Computed values

B3LYP-D4/C-PCM with no outer waters gives Co(CH2N5)(OH)(H2O)4⁺ (aq) (octahedral, singlet, ligand bound by 1 ring N; ligand, in any protonation state: 5-aminotetrazolate) (remark: a structure keeps a stray imaginary mode) a highest normal-mode frequency (harmonic) of 3795 1/cm.

B3LYP-D4/C-PCM with no outer waters gives aqueous [Zr(C2H3O2)(OH)(H2O)5]²⁺ (dodecahedral, singlet, ligand bound by 2 carboxyl O; ligand, in any protonation state: acetate) a highest normal-mode frequency (harmonic) of 3814 1/cm.

B3LYP-D4/C-PCM with no outer waters predicts that SnI(H2O)5⁺ (aq) (pentagonal pyramidal, singlet) (remark: a structure keeps a stray imaginary mode) has a highest normal-mode frequency (harmonic) of 3834 1/cm.

B3LYP-D4/C-PCM with no outer waters gives aqueous-phase [Sc(C2H7O7P2)(H2O)6]2+ (square antiprismatic, singlet, ligand bound by 2 phosphoryl O, protonated at alcohol O and phosphoryl O ×3; ligand, in any protonation state: 1-hydroxyethane-1,1-diphosphonate) a highest normal-mode frequency (harmonic) of 3837 1/cm.

B3LYP-D4/C-PCM with no outer waters predicts that aqueous [Sr(C2H5O7P2)(H2O)7]⁻ (dodecahedral, singlet, ligand bound by 1 phosphoryl O, protonated at alcohol O and phosphoryl O; ligand, in any protonation state: 1-hydroxyethane-1,1-diphosphonate) has a highest normal-mode frequency (harmonic) of 3851 1/cm.

B3LYP-D4/C-PCM with no outer waters predicts that aqueous [CeCl2(OH)(H2O)4]⁺ (pentagonal bipyramidal, singlet) has a highest normal-mode frequency (harmonic) of 3826 1/cm.

B3LYP-D4/C-PCM with no outer waters predicts that [Ta(HPO4)(H2PO4)(OH)3]− in water (distorted octahedral, singlet, ligand bound by 3 phosphoryl O, protonated at phosphoryl O ×3; ligand, in any protonation state: phosphate) has a highest normal-mode frequency (harmonic) of 3878 1/cm.

B3LYP-D4/C-PCM with no outer waters gives Pt(NH3)3(OH)⁺ (aq) (square planar, S = 0) a highest normal-mode frequency (harmonic) of 3800 1/cm.

B3LYP-D4/C-PCM with no outer waters gives aqueous [Pt(NO3)2(H2O)2] (square planar, singlet, ligand bound by 2 O; ligand, in any protonation state: nitrate) a highest normal-mode frequency (harmonic) of 3725 1/cm.

B3LYP-D4/C-PCM with no outer waters gives aqueous [Sr(C6H6O7)(H2O)6] (dodecahedral, singlet, ligand bound by 2 carboxyl O, protonated at alcohol O and carboxyl O; ligand, in any protonation state: citrate) a highest normal-mode frequency (harmonic) of 3852 1/cm.

B3LYP-D4/C-PCM with no outer waters gives [MoO2(C7H4O3)(OH)(H2O)]− in water (distorted octahedral, singlet, ligand bound by 1 carboxyl O and 1 phenolic O; ligand, in any protonation state: salicylate) a highest normal-mode frequency (harmonic) of 3840 1/cm.

B3LYP-D4/C-PCM with no outer waters gives aqueous [Ru(C2O4)2(H2O)2]²⁻ (octahedral, singlet, ligand bound by 4 carboxyl O; ligand, in any protonation state: oxalate) a highest normal-mode frequency (harmonic) of 3807 1/cm.

B3LYP-D4/C-PCM with no outer waters gives aqueous-phase [CrO3(C2H4O2)] (tetrahedral, singlet, ligand bound by 1 carboxyl O, protonated at carboxyl O; ligand, in any protonation state: acetate) a highest normal-mode frequency (harmonic) of 3417 1/cm.

B3LYP-D4/C-PCM with no outer waters predicts that aqueous [TaO(C7H4O3)(OH)2(H2O)]⁻ (distorted octahedral, singlet, ligand bound by 1 carboxyl O and 1 phenolic O; ligand, in any protonation state: salicylate) has a highest normal-mode frequency (harmonic) of 3831 1/cm.

B3LYP-D4/C-PCM with no outer waters predicts that Co(C2H2N3)(C2H3N3)(H2O)4⁺ (aq) (octahedral, quartet, ligand bound by 2 ring N, protonated at ring N; ligand, in any protonation state: 1,2,4-triazole) has a highest normal-mode frequency (harmonic) of 3831 1/cm.

B3LYP-D4/C-PCM with no outer waters gives [Au(C3H4N2)2(H2O)2]3+ (solvent: water) (square planar, singlet, ligand bound by 2 ring N, protonated at ring N ×2; ligand, in any protonation state: pyrazole) a highest normal-mode frequency (harmonic) of 3709 1/cm.

B3LYP-D4/C-PCM with no outer waters predicts that [Nb(O2)3(H2O)2]− in water (roughly dodecahedral, singlet, ligand bound by 6 O; ligand, in any protonation state: peroxide) has a highest normal-mode frequency (harmonic) of 3827 1/cm.